Simulation summary

Crystal, Space group, Method, Volume [Å³ per atom]
Zn2PbTe3, P3m1, rev-vdW-DF2, 34
PdCoSi4 (palladium cobalt silicide), P4/mmm, PET-OMAD-S (machine-learned potential), 14